PET-OMat-S (machine-learned potential) predicts that SnPb5SiC [I-4] has a volume per atom of 32.4 Å³ per atom.

PET-OMAD-S+D3(BJ) (machine-learned potential) gives MgTiRhGa [F-43m] (remark: without LO-TO splitting) a highest-frequency Γ mode without LO–TO splitting of 349 cm^-1.